SCAN predicts that TiSiO4 (titanium orthosilicate) (F-43m, no. 216) has a conduction-band effective mass of 4.03 m₀.
PBEsol gives MnSr2N2F2 (I4/mmm, no. 139) (pressure: 10 GPa) a mean density of states in a window of roughly ±0.2 eV centred on E_F of 0.355 states/eV per atom, a spin polarisation of the electronic states near the Fermi level of -6.23 % and a maximum local spin moment of 1.332 μ_B.
r2SCAN+rVV10 predicts that rocksalt hafnium mononitride (remark: doubtful: it includes the strain energy of another functional's geometry) has an energy relative to the P63/mmc phase of -19.25 meV per atom.
LDA gives Sn2ZrHfS8 (P3m1, no. 156) ((0001) in-plane biaxial strain of +1.6%, no out-of-plane cell relaxation) a conduction-band effective mass of 0.60 m₀.
PBEsol0 gives AgCu3O2 (Cmce) (-1% uniaxial strain along [100]) a calculated bandgap of 2.52 eV.
WC predicts that CoHfLi2P2 (P-4m2, no. 115) has a volume of 15.8 Å3/atom.
MACE-MPA-0 (machine-learned potential) gives W2NaS4 (P2/m, no. 10) a volume of 19.1 Å3/atom.
rSCAN predicts that Ru4WNbTa2 (P4mm, no. 99) has a mean density of states in a window of roughly ±0.2 eV centred on E_F of 0.894 states/eV per atom.
revPBE gives SnTiPb2O6 (Fm-3m, no. 225) (remark: doubtful) a hole effective mass m_h* harmonically averaged over directions of 0.832 m₀.
SCAN predicts that Sn2YKO6 (Fm-3m, no. 225) has a conduction-band effective mass of 0.24 m₀.
PBEsol predicts that VNaO2 (C2/m, no. 12) ((001)-plane biaxial strain: +0.5%) has a net magnetic moment μ of 0.00 Bohr magnetons per atom.
RPBE gives SnCdPSb (R3m, no. 160) a volume of 32.9 Å3/atom.
HSE06+D3(BJ) gives SrPbSiGeO6 (Pmmm) (+3% biaxial strain in the (001) plane) (remark: doubtful: the step to a band edge, which was taken from another method's bands, may not hold here) a calculated bandgap of 1.19 eV.
r2SCAN predicts that NiCo2Ir (P-6m2, no. 187) (in the unit cell of FeCo2Ni) has a net magnetic moment μ of 1.24 Bohr magnetons per atom.
GFN1-xTB (tight binding) gives Al2PAs (R3m, no. 160) (pressure: 1.5 GPa) a volume of 21.0 Å3/atom.
PBE gives zinc-blende ZnS (F-43m) (+1.6% uniaxial strain along [001], other dimensions held) a hole effective mass m_h* harmonically averaged over directions of 0.360 m₀, a ΔE vs. the undeformed cell of 1.311 meV per atom and a uniaxial stress (+ tensile, − compressive) of 1.512 GPa. Experimentally, unstrained ZnS (zincblende, F-43m) has a hole mass of 0.59 m_e (300 K).